## BaTiNiP2 (I-4m2)
DFT-r2SCAN results
formation enthalpy: -1.17 eV per atom

## MgAu12In3 (P4/mmm)
DFT-r2SCAN results
partial DOS of Au 5d states at EF per eV and Au atom: 0.096
partial DOS of In 5s states at EF per eV and In atom: 0.14
partial DOS of In 5p states at EF per eV and In atom: 0.47

## Rb3NaMg2Br8 (P-3m1)
r2SCAN+rVV10 results
calculated band-gap energy: 4.74 eV

## Ni2Cu3Zn3 (Pmmm)
DFT-r2SCAN results
volume: 11.7 Å³/atom

## KLuCr2O8 (P-3m1)
DFT-r2SCAN results
mh* (ab plane): 3.4 m_0
c-axis hole effective mass: 30 m_0

## CuIn2S4 (Imma)
DFT-r2SCAN results
hole eff. mass (b direction): 1.5 m_0
hole eff. mass (a direction): 2.9 m_0
c-axis hole effective mass: 3.2 m_0

## MnCo5Al4 (P4/mmm)
DFT-r2SCAN results
unscreened free-carrier plasma energy ħω_p: 3.28 eV
lowest principal unscreened plasma frequency: 2.51 eV
first (lowest) plasmon energy: 18.51 eV
αs (opaque sample): 48 %
luminous transmittance T_lum for a 10 nm thin film: 31 %
spectral extent of optical hyperbolicity: 0.00 eV

## Zr3PdC (Cmcm)
DFT-r2SCAN results
reflectance at 450 nm: 40 %
reflectance at 550 nm: 54 %
reflectance at 633 nm: 55 %
reflectance at 650 nm: 55 %